(-111)-oriented monoclinic HfO2 after surface hydroxylation (2.3 × 10¹⁴ terminal and 2.3 × 10¹⁴ bridging OH groups/cm²), Si atom (bonded to 3 O and C, and to O of the surface) of intact adsorbed Si(nPr)(OMe)3, coverage 0.76 per nm² by r2SCAN on r2SCAN+rVV10 geometries → ground-state Bader charge of Si 3.08 e, Bader charge of Si with the core hole (hole charge included) 2.80 e, screening electrons gained by the adsorbate with the core hole (Bader count, which overstates charge transfer) 0.31
β-Si3N4, Si(N)-Al(Si) pair, charge +2, on the N site with 3 Si at 1.73 Å, atom: Si with 2 N at 1.92 to 1.98 Å and 2 Si at 2.25 to 2.33 Å, part of the defect by r2SCAN meta-GGA → ground-state Bader charge of Si 0.65 e, Bader charge difference Δq of Si (defective minus pristine crystal) -2.43 e
Si(100)-(2×1), with one OH and one H on each dimer, and every OH on the same side of the row, surface Si atom (bonded to O and 2 Si, and to F of the adsorbate; 1.5 Å below the adsorbate-free surface's top heavy atom) beside reacted SF6 (split into F4S (with no bond to the surface) and 2 × F (on Si)), coverage 0.85 per nm² by r2SCAN on r2SCAN+rVV10 geometries (remark: other products may be lower) → ground-state Bader charge of Si 1.57 e, Bader charge of Si with the core hole (hole charge included) 0.86 e
Mo(110)/amorphous SiO2/Mo(110) with an excess of 1.8 O atoms nm⁻², Si atom (bonded to 2 O at 1.66 to 1.73 Å and 3 Mo at 2.38 to 2.97 Å; 2.0 Å into the amorphous SiO2 from the electrode's outer plane) in a stack by r2SCAN meta-GGA (remark: one small model of the interface; the stack has a lower, rebuilt form) → ground-state Bader charge of Si 1.34 e, change in the atom's electron count on creating its core hole, for bands within about 1 eV of the Fermi level 0.06
4H-SiC, F(i)-F(C) pair, 4H polytype, charge +2, on the C site with 4 Si at 1.89 Å by r2SCAN meta-GGA → mean Bader charge per atom for 4 Si atoms lying 2.2 Å from the defect center 2.80 e, mean Bader charge per atom for 4 C atoms lying 3.0 Å from the defect center -2.71 e, QTAIM charge of a single Si atom 3.1 Å away from the defect centre 2.73 e, QTAIM charge of a single C atom 3.1 Å away from the defect centre -2.73 e, mean Bader charge per atom for 7 C atoms lying 3.2 Å from the defect center -2.73 e, QTAIM charge of a single Si atom 3.7 Å away from the defect centre 2.73 e
α-quartz SiO2 (P3221), Ge on Si's site next to interstitial O, charge -2 by r2SCAN meta-GGA → QTAIM charge of a single Si atom 3.3 Å away from the defect centre 3.24 e, O QTAIM charge (single atom, 4.0 Å from the defect centre, lower-valued of 2 site types there) -1.63 e, partial charge q from Bader analysis of one O atom 4.0 Å away from the defect center, the higher in signed value of 2 types there -1.50 e
clean NiSi(010) slab (Miller indices referred to the Pnma cell with b shortest), surface Si atom (bonded to 4 Ni and Si, and to C of the adsorbate; 0.2 Å above the adsorbate-free surface's top heavy atom) beside reacted Pt(MeCp)Me3 (split into C8H13Pt (on Si) and CH3 (on Si)), coverage 0.89 per nm² by r2SCAN on r2SCAN+rVV10 geometries (remark: the thin slab distorts; the surface is metastable, as it has a lower form; other products may be lower) → ground-state Bader charge of Si 0.94 e, Bader charge of Si with the core hole (hole charge included) -0.01 e
Ta2N (P-31m), Si migration by the interstitial mechanism by r2SCAN meta-GGA → Q_Bader(Si), lowest-energy state -1.07 e, magnetic moment of Si in the lowest-energy state 0.0 Bohr magnetons, defect relaxation volume in the ground state 16.7 Å3, shortest Si-Ta distance in the lowest-energy state 2.33 Å, shortest Si-N distance in the lowest-energy state 2.69 Å
clean CoSi2(111) surface with Si–Co–Si trilayer termination, Si atom (in SiH2; bonded to 2 H, and to Co and 2 Si of the surface) of reacted SiH2I2 (split into SiH2 (on Co and Si) and 2 × I (on Co and Si)), coverage 0.91 per nm² by r2SCAN on r2SCAN+rVV10 geometries (remark: other products may be lower) → ground-state Bader charge of Si 1.46 e, Bader charge of Si with the core hole (hole charge included) 0.39 e, screening electrons gained by the adsorbate with the core hole (Bader count, which overstates charge transfer) 1.43
Ru(0001) (clean surface), Si atom (bonded to N and 3 C) of intact adsorbed SiMe3(NEt2), coverage 0.99 per nm² by r2SCAN on r2SCAN+rVV10 geometries (remark: the hole is probably overscreened in this small cell) → Bader charge of Si with the core hole (hole charge included) 2.04 e, screening electrons gained by the adsorbate with the core hole (Bader count, which overstates charge transfer) 0.45
cubic GaAs (F-43m), substitutional Si on the As sublattice at an anti-phase boundary on (110), after sliding sideways from the ideal structure, charge -1 by r2SCAN (VASP) → Q_Bader(Si), site nearest the fault plane 0.2 e, d_min(Si–As) at the site closest to the fault plane 2.385 Å, distance of the Si atom from its nominal position when occupying the site nearest the fault plane 0.04 Å, Q_Bader(Si), far from the fault -0.1 e, shortest Si–Ga bond length far from the fault 2.375 Å, distance of the Si atom from its ideal site in the bulk-like region far from the fault 0.00 Å
orthorhombic Si2N2O (Cmc21), O(N) center, charge -1, atom: Si with 2 O at 1.70 to 1.71 Å, 2 N at 1.83 to 1.85 Å and 1 Si at 2.49 Å, 1.4 Å from the defect by r2SCAN meta-GGA (remark: the vacancy's electrons may be shared out unevenly) → ground-state Bader charge of Si 2.77 e, Bader charge difference Δq of Si (defective minus pristine crystal) -0.36 e